Crystal; Case; Functional; Remark; Result
a-Si:H with 10 at.% H (H12Si108 model); reaction Si-Si + H2O → Si-OH + H-Si of one molecule with one Si-Si bond, at one 2.43 Å bond picked for a low transition state and for a low product, with the attacked Si bonded to 4 Si, and the leaving Si to 4 Si at angles of 62°, 91° and 119° to the bond; transition-state theory on r²SCAN+rVV10; "not checked against measurements; a learned potential made the glass; some cells of the glass have a lower form; may be several orders of magnitude too high; the highest of 2 saddles; no tunnelling or back reaction"; base-10 logarithm of the per-bond reaction rate in s⁻¹ under equilibrium with the gas phase (p = 1 bar, T = 25 °C) -7.0
phosphosilicate glass with one P to eight Si (modelled as Si32P4O74); reaction P-O + NH3 → P-NH2 + H-O of one molecule with one P-O bond, at one 1.56 Å bond picked as typical, with the attacked P bonded to 4 O, and the leaving O to 1 P and 1 Si at an angle of 143° to the bond; transition-state theory on r²SCAN+rVV10; "not checked against measurements; the glass is a bond-switching model; other bonds change too; the highest of 2 saddles; the H passes by way of another atom; a higher saddle may lie on the way; no tunnelling or back reaction"; "base-10 logarithm of the per-bond reaction rate in s⁻¹ under equilibrium with the gas phase (p = 1 bar, T = 400 °C) -6.3; base-10 logarithm of the per-bond reaction rate in s⁻¹ under equilibrium with the gas phase (p = 1 bar, T = 900 °C) -1.4"
CaMgSi2O6 in the amorphous state; reaction Si-O + H2O → Si-OH + H-O of one molecule with one Si-O bond, one typical bond, r(Si–O) = 1.68 Å, CN(attacked Si) = 4 O, CN(leaving O) = 2 Si + 1 Ca, θ at O = 89°, 124° relative to the bond; transition-state theory on r²SCAN+rVV10; "not checked against measurements; a learned potential made the glass; other bonds change too; the search is unsure in glasses with a metal; includes a lasting rearrangement of the glass; no tunnelling or back reaction"; "base-10 logarithm of the per-bond reaction rate in s⁻¹ under equilibrium with the gas phase (p = 1 bar, T = 400 °C) -5.8; base-10 logarithm of the per-bond reaction rate in s⁻¹ under equilibrium with the gas phase (p = 1 bar, T = 900 °C) -1.3"
Hf2Si2O5N2 in the amorphous state; reaction Hf-N + NH3 → Hf-NH2 + H-N of one molecule with one Hf-N bond, one typical site, bond length 2 Å, attacked Hf bound to 5 O and 1 N, leaving N bound to 2 Si and 1 Hf with angles of 100° and 139° to that bond; transition-state theory on r²SCAN+rVV10; "not checked against measurements; a learned potential made the glass; other bonds change too; the search is unsure in glasses with a metal; the attacked bond doesn't fully break; a higher saddle may lie on the way; no tunnelling or back reaction"; "base-10 logarithm of the per-bond reaction rate in s⁻¹ under equilibrium with the gas phase (p = 1 bar, T = 400 °C) -8.6; base-10 logarithm of the per-bond reaction rate in s⁻¹ under equilibrium with the gas phase (p = 1 bar, T = 900 °C) -3.1"
BPSG with an atomic ratio B:P:Si = 3:2:14 (modeled as Si28B6P4O75); reaction P-O + H2O → P-OH + H-O of one molecule with one P-O bond, at a representative 1.57 Å P–O bond, attacked P coordinated by 4 O, leaving O by 1 P and 1 Si, P–O–Si angle 127°; transition-state theory on r²SCAN+rVV10; "not checked against measurements; the glass is a bond-switching model; other bonds change too; may be several orders of magnitude too high; the highest of 3 saddles; the H passes by way of another atom; rough, as the saddle's unstable mode wasn't resolved; a higher saddle may lie on the way; no tunnelling or back reaction"; base-10 logarithm of the per-bond reaction rate in s⁻¹ under equilibrium with the gas phase (p = 1 bar, T = 25 °C) -17.0